Calculations on RuPtNi2Si4 in Pm, No. 6 with LDA yield a density of states within about 0.2 eV of the Fermi level of 0.357 states/eV per atom.

Calculations on bismuth-I with r²SCAN (remark: doubtful) yield a density of states within about 0.2 eV of the Fermi level of 0.063 states/eV per atom.

Calculations on ScSbSeTe2 in R3m, No. 160 with PBE+D3(BJ) (remark: doubtful) yield a density of states within about 0.2 eV of the Fermi level of 0.022 states/eV per atom.

Calculations on Pb2TiTaO6 in P4/mmm, No. 123 (+0.5% uniaxial strain along [100]) with PBEsol yield a density of states within about 0.2 eV of the Fermi level of 0.293 states/eV per atom, a spin polarisation near the Fermi level of 16.24 %, an energy relative to the unstrained cell of 0.230 meV/atom and a uniaxial stress, positive in tension of 1.456 GPa.

With SCAN, we obtain for Ag3In3Bi2 in Pm, No. 6 a density of states within about 0.2 eV of the Fermi level of 0.368 states/eV per atom.

Calculations on CoCuIn3 in P3m1, No. 156 with LDA yield a density of states within about 0.2 eV of the Fermi level of 0.397 states/eV per atom.

Calculations on Cs2PtAuH6 in Fm-3m, No. 225 with PW91 yield a density of states within about 0.2 eV of the Fermi level of 0.153 states/eV per atom, an elastic constant C11 of -4.36 GPa, an elastic constant C12 of 34.87 GPa and an elastic constant C44 of 18.42 GPa.

With LDA, we obtain for lanthanum aluminum germanide (LaAlGe) in I41md, No. 109 (remark: doubtful) a density of states within about 0.2 eV of the Fermi level of 0.178 states/eV per atom.

With PBE, we obtain for NbMo in Cmmm, No. 65 (+1.8% shear strain between [010] and [001]) a density of states within about 0.2 eV of the Fermi level of 0.633 states/eV per atom, a mean Fermi velocity of 7.431 10⁵ m/s, an energy relative to the unstrained cell of 2.001 meV/atom and a shear stress of 2.087 GPa.

With PW91, we obtain for δ-tungsten mononitride in P-6m2, No. 187 a density of states within about 0.2 eV of the Fermi level of 0.519 states/eV per atom and a mean Fermi velocity of 7.013 10⁵ m/s.

With PBE, we obtain for In3O4Br in P4/mmm, No. 123 (at 8 GPa) (remark: doubtful) a density of states within about 0.2 eV of the Fermi level of 0.207 states/eV per atom.

With PBEsol, we obtain for Zn3SiSe in P3m1, No. 156 a density of states within about 0.2 eV of the Fermi level of 0.186 states/eV per atom.

With PBEsol, we obtain for TiW2NbSi4 in Pmm2, No. 25 (+2.4% uniaxial strain along [100]) a density of states within about 0.2 eV of the Fermi level of 0.510 states/eV per atom.

With LDA, we obtain for Li2MgIn in Fm-3m, No. 225 a density of states within about 0.2 eV of the Fermi level of 0.290 states/eV per atom and a mean Fermi velocity of 10.04 10⁵ m/s.

Calculations on A15 V3Pt in Pm-3n with PBE yield a density of states within about 0.2 eV of the Fermi level of 1.363 states/eV per atom.

Calculations on TiFe in Pm-3m, No. 221 with LDA yield a density of states within about 0.2 eV of the Fermi level of 0.324 states/eV per atom and a mean Fermi velocity of 4.486 10⁵ m/s.

With LDA, we obtain for Hf2TaS5Se in Cm, No. 8 (+3% biaxial strain in the (001) plane, other dimensions held) a density of states within about 0.2 eV of the Fermi level of 0.332 states/eV per atom.

Calculations on ZrNbSi2 in Pmmm, No. 47 with PBE yield a density of states within about 0.2 eV of the Fermi level of 0.565 states/eV per atom.

Calculations on B2 TiRu with PBE yield a density of states within about 0.2 eV of the Fermi level of 0.257 states/eV per atom, a mean Fermi velocity of 7.055 10⁵ m/s, a shear modulus (Hill average) of 108.8 GPa, a Young's modulus (Hill average) of 279.2 GPa, an elastic constant C11 of 415.7 GPa and an elastic constant C12 of 114.0 GPa.

Calculations on LaGeSn in I-4m2, No. 119 with LDA yield a density of states within about 0.2 eV of the Fermi level of 0.405 states/eV per atom.

With PBEsol, we obtain for Mn3PdFe3 in R3, No. 146 (remark: doubtful) a density of states within about 0.2 eV of the Fermi level of 1.379 states/eV per atom.

With MS2, we obtain for SnCdS2 in P4/mmm, No. 123 (+2% uniaxial strain along [100]) a density of states within about 0.2 eV of the Fermi level of 0.170 states/eV per atom and a mean Fermi velocity of 6.588 10⁵ m/s.

With PBE+D3(BJ), we obtain for zirconium ditelluride (ZrTe2) in P-3m1, No. 164 (+3% biaxial strain in the (0001) plane) a density of states within about 0.2 eV of the Fermi level of 0.296 states/eV per atom, a mean Fermi velocity of 4.478 10⁵ m/s, an energy relative to the unstrained cell of 12.85 meV/atom and a mean in-plane stress, positive in tension of 2.300 GPa.

With PBEsol, we obtain for Sc6HgAlC2 in P4/mmm (-0.75% biaxial strain in the (001) plane) a density of states within about 0.2 eV of the Fermi level of 0.698 states/eV per atom, an energy relative to the unstrained cell of 1.623 meV/atom and a mean in-plane stress, positive in tension of -1.952 GPa.